Calculated properties

According to r²SCAN, Ta₂O₂N [P1] (non-spin-polarized) has an atomic volume of 12 Å³ per atom.

According to r²SCAN, Hf₂Ag₃B₃ [P3̄m1] has an E_form of -0.6 eV atom⁻¹.

According to r2SCAN+U, Mg7Mo2O10 [C2/m] has a largest local moment of 1.65 μB, a magnetisation μ0M of 0.00 T and an energetic preference for ferromagnetism over the lowest-lying alternative ordering of -368 meV per magnetic atom.

According to r2SCAN+rVV10, Fe₂PdS₄ [Cm] has a net magnetic moment μ of 0.1 μB/atom.

According to r2SCAN+U+rVV10, Zn₂FeTa₂O₈ [C2/c] has an atomic volume of 11 Å³ per atom.

At the r²SCAN level, Be5BO5N [P3m1] shows a mass per unit volume of 3.11 g/cc, a signed distance to the hull of all other phases (positive above) of 62 meV atom⁻¹ and a cohesive energy of 6.33 eV atom⁻¹.

At the r2SCAN+U level, Lu₂Cu₂O₇ [Fd3̄m] shows a net magnetic moment μ of 0.2 μB/atom.

At the r2SCAN+rVV10 level, YHfSnN₃ [P4/nmm] shows a mass per unit volume of 8.17 g/cc, a signed distance to the hull of all other phases (positive above) of 265 meV atom⁻¹, a cohesive energy of 6.00 eV atom⁻¹ and a DOS at the Fermi level of 0.18 per eV per atom.